## NH2/NH-terminated β-Si3N4(0001) with 6.0 NH2 nm⁻² and 6.0 NH nm⁻², surface N atom (bonded to 2 H and Si, and to Hf of the adsorbate; donating an H bond to N; level with the adsorbate-free surface's top heavy atom; one of 3 alike) beside the adsorbed product of the step N-H* + HfI4 → N-HfI3* + HI, coverage 0.67 × 10¹⁴ cm⁻²
r²SCAN on r²SCAN+rVV10 geometries results
remark: the product may have lower forms
net Bader charge of the nitrogen atom in the ground state: -1.67 e
atoms-in-molecules (AIM) charge on N with the core vacancy present and its charge counted: -1.49 e
initial-state N 1s CLS range over like atoms (max − min): 0.21 eV